Calculated properties

Task: estimate the HSE06 ΔSCF on r2SCAN+rVV10 geometries result for an Al atom (in C2H5Al; bonded to 2 C, and to 2 O of the surface) of the adsorbed product of the step O-AlMe2* + O → O-AlMe(CH2)* + OH (earlier: AlMe3 monomer binds at O-H and loses Me as CH4) on surface-hydroxylated (0001) α-Al2O3 (areal density of bridging OH = 15.3 nm⁻²) (adsorption density 0.73 nm⁻²) (remark: its lab check passed, but had no case like this; its calibration, in a metal, may not carry over; the product may have lower forms).
Answer: Al 2p3/2 binding energy (referenced to the vacuum level of the adsorbate-free surface, calibrated to one measured line) 77.20 eV

Task: estimate the HSE06 ΔSCF on r2SCAN+rVV10 geometries result for an Al atom (bonded to 3 C, and to N of the surface) of intact adsorbed AlMe3 on AlN(10-10) slab with each top Al terminated by a single NH2 and each top N by a single H (adsorption density 1.08 nm⁻²) (remark: its lab check passed, but had no case like this; its calibration, in a metal, may not carry over).
Answer: Al 2p3/2 binding energy (referenced to the vacuum level of the adsorbate-free surface, calibrated to one measured line) 76.17 eV

Q: What does r2SCAN ΔSCF on r2SCAN+rVV10 geometries give for a surface Al atom (bonded to 9 Al, and to Si of the adsorbate; 0.1 Å above the adsorbate-free surface's top heavy atom) beside the adsorbed product of the step SiCl4 → SiCl3* + Cl* on bare Al(111) (coverage 0.91 per nm²) (remark: its lab check passed, but had no case like this; the product may have lower forms)?
A: The Al 2p3/2 binding energy (referenced to the Fermi level, calibrated to one measured line) is 72.54 eV, the Al 2p3/2 CLS relative to the substrate component is -0.11 eV, the ΔBE_initial(Al 2p3/2) vs. substrate peak is -0.17 eV and the final-state relaxation term in BE(Al 2p3/2) − BE(substrate Al 2p3/2) is 0.06 eV.

Q: What does PBEsol ΔSCF on r2SCAN+rVV10 geometries give for an Al atom (bonded to 3 Cl, and to O of the surface) of intact adsorbed AlCl3 on α-quartz SiO2(10-10) with 7.6 vicinal OH/nm² (adsorption density 0.76 nm⁻²) (remark: its lab check passed, but had no case like this; its calibration, in a metal, may not carry over)?
A: The Al 2p3/2 binding energy (referenced to the vacuum level of the adsorbate-free surface, calibrated to one measured line) is 80.74 eV.

Task: estimate the PBEsol ΔSCF on r2SCAN+rVV10 geometries result for an Al atom (in a molecule with no bond to the surface; bonded to O and 2 C) of intact adsorbed AlMe2(OiPr) on Ru(0001) with one fcc-bound H atom per top-layer Ru atom (adsorption density 0.99 nm⁻²) (remark: its lab check passed, but had no case like this; its calibration, in a metal, may not carry over; at best metastable, as a reacted form is lower; a charge-transfer final state, so the main line may lie higher).
Answer: Al 2p3/2 binding energy (referenced to the Fermi level, calibrated to one measured line) 72.79 eV

Task: estimate the PBEsol ΔSCF on r2SCAN+rVV10 geometries result for an Al atom (bonded to 3 C, and to O of the surface) of intact adsorbed AlEt3 on bare monoclinic-phase HfO2 (001) substrate (adsorption density 0.95 nm⁻²) (remark: its lab check passed, but had no case like this; the surface is metastable, as it has a lower form; its calibration, in a metal, may not carry over; at best metastable, as a reacted form is lower).
Answer: Al 2p3/2 binding energy (referenced to the vacuum level of the adsorbate-free surface, calibrated to one measured line) 77.96 eV